Simulation summary

* Cs2Cd2SSe2 (C2/m): PET-OMAD-S (machine-learned potential) K0 21 GPa
* KGeAs (P3m1): PBEsol+D3 average volume per atom 26.1 Å³ per atom
* Sr2AuNi2 intermetallic (Immm): PET-OMat-S (machine-learned potential) K0 56 GPa
* β1-Cu3Al, +2% equibiaxial strain in (111): DFT-PBEsol (remark: without LO-TO splitting) ω_max(Γ) 303 1/cm
* Ba4Ag (Pm-3m): vdW-DF-C09 ΔHf 0.13 eV atom⁻¹
* CuSiP2 (P-4m2): revTPSS average DOS within approximately ±0.2 eV of the Fermi level 0.329 states/eV per atom, mean Fermi speed 4.962 10⁵ m/s
* cubic Zr3N4: DFT (r2SCAN) lowest optical phonon frequency at Γ (imaginary shown as negative) 126.6 1/cm
* ScHfPtPd intermetallic (F-43m): DFT (r2SCAN) ρ 12.13 g/cm^3, mean NN distance 2.857 angstrom, a-axis lattice constant 6.599 angstrom, avg. NN distance at the Sc site (8 neighbors) 2.857 angstrom
* Sr2Au2SSeF2 (P4mm): hybrid DFT (HSE06) calculated smallest valence-to-conduction band gap at the same k-point 1.334 eV
* zirconium gold phosphide (ZrAu5P) (P4/mmm): vdW-DF3-opt2 ΔHf -0.11 eV atom⁻¹
* cobalt aluminum germanide (CoAlGe) (P4/nmm): PET-OMat-S (machine-learned potential) (remark: without LO-TO splitting) ω_max(Γ) 345 1/cm
* C2BiO3 (C2/m): TASK reciprocal of the direction-averaged inverse hole effective mass 0.721 mₑ
* Mo3PtS7Te (P3m1): HSE06+D3(BJ) c33 74.62 GPa, c44 25.86 GPa, Poisson's ratio νH in the Hill approximation 0.234
* tantalum oxide (Ta2O5) (Pmmn), uniaxial strain ∥ [010]: +1.5%: DFT (r2SCAN) elastic strain energy 2.397 meV atom⁻¹, σ_uniaxial (tensile > 0) 3.679 GPa
* MgSiO3 (R32), pressurized to 8 GPa: GW (G₀W₀@r2SCAN) calculated smallest valence-to-conduction band gap at the same k-point 8.990 eV; vs experimental value: MgSiO3 (enstatite, Pbca) at ambient pressure: band gap = 8.8 eV (300 K, normal-incidence specular reflectance)
* Rb2KIrO6 (Fm-3m): vdW-DF-cx average volume per atom 17.3 Å³ per atom